Computed values

[PBE+D3(BJ)] BiInPBr, 2D sheet, double layer, interlayer rotation 180°, Bi at the In top site (remark: doubtful): work function = 5.0 eV
[MACE-MPA-0 (machine-learned potential)] orthorhombic HfFeNi intermetallic [Imma], superlattice with 1/1 periodicity: Θ_D (elastic) = 339.4 K
[r2SCAN] Zr4CN3 [C2/m]: average volume per atom = 12 Å^3/atom
[HSE06@PBE] Bi₂Se₂Te, 2D sheet, bilayer, 0° twist, Se atop Se: theoretical energy band gap = 1.5 eV
[HSE06@PBE] WSTe, 2D sheet, bilayer, 0° twist, S atop W: theoretical direct band gap = 1.194 eV
[HSE06@PBE] Bi2S3, sheet: IP = 6.8 eV
[LDA (VWN)] Cr₂S₂Se, 2D sheet (remark: doubtful: the cells may be in different spin or electronic states, so their differences needn't come from the stated change): magnetization M = 1.0 Bohr magnetons per atom
[LDA] tetragonal hafnium cobalt silicide HfCo₂Si [P4/mmm]: average volume per atom = 12 Å^3/atom
[r2SCAN] SrCa [Pmmm], 3 + 3 superlattice: DOS near E_F (about ±0.4 eV) = 1.066 states/eV per atom
[GFN1-xTB (tight binding)] monoclinic In₆P₅As [Cm]: average volume per atom = 27 Å^3/atom
[LDA (VWN)] VSSe, 2D sheet, bilayer, 0° twist, Se atop V: DOS near E_F (about ±0.2 eV) = 0.853 states/eV per atom, maximum local spin moment = 0.000 μB
[PBEsol] Li4Hf2TaV [Pmm2], 1 + 1 superlattice: average distance d_avg from V to the 12 nearest atoms = 2.912 Å
[PET-MAD-S 1.6 (machine-learned potential)] monoclinic PdPtTe₂Se₂ [P2], superlattice with 2/2 periodicity: bulk modulus B_0 = 35 GPa
[PBE] orthorhombic WSiGe [Cmmm], superlattice with 1/1 periodicity: formation energy per atom = -0.1 eV/atom
[PBE] trigonal ScNb intermetallic [P3̄m1], superlattice with 4/4 periodicity: average volume per atom = 21 Å^3/atom
[PET-MAD-S 1.6+D3(BJ) (machine-learned potential)] tetragonal ordered InP₀.₅Sb₀.₂₅As₀.₂₅ [P4̄m2], superlattice with 1/1 periodicity: bulk modulus B_0 = 58 GPa
[PET-MAD-S 1.6+D3(BJ) (machine-learned potential)] tetragonal ordered GaAs₀.₅P₀.₅ [P4̄m2]: average volume per atom = 21 Å^3/atom
[PW91] smithsonite (ZnCO3) [R-3c]: electron band mass = 0.75 m₀
[PBE] Sn2Pb2S2SeTe [Pm], 4 + 4 superlattice (remark: doubtful: it includes the strain energy of another functional's geometry): formation energy per atom = -0.4 eV/atom
[GLLB-SC] hexagonal gallium nitride GaN [P6₃/mmc]: electron band mass = 0.17 m₀ [observed: GaN (wurtzite): electron mass = 0.2 m_e (Gamma valley)]
[PET-OMAD-S (machine-learned potential)] HfZrTi2Nb2N6 [P3m1], 2 + 2 superlattice: average volume per atom = 10 Å^3/atom
[r2SCAN+D3(BJ)] GeSe2, sheet, two layers, turned 180°, Se over Se: bilayer binding energy = 0.187 J m⁻²
[PBEsol] rhombohedral Mg₂PI [R3m]: D_calc = 2.890 g/cm³, mean distance to the closest neighbouring atom = 2.544 Å, a = 4.304 Å, c lattice constant = 22.19 Å, mean Mg NN distance = 2.438 Å
[GLLB-SC] hexagonal ordered Al₀.₅Ga₀.₅N [P6̄m2], superlattice with 1/1 periodicity: directionally averaged hole effective mass (harmonic mean) = 0.604 m₀